r2SCAN predicts that perovskite KMgF3 (space group Pm-3m) (at 6 GPa) has a calculated band gap of 8.82 eV.
PBEsol predicts that Ir<sub>3</sub>Pt (space group #187) has a volume of 14.4 Å³/atom.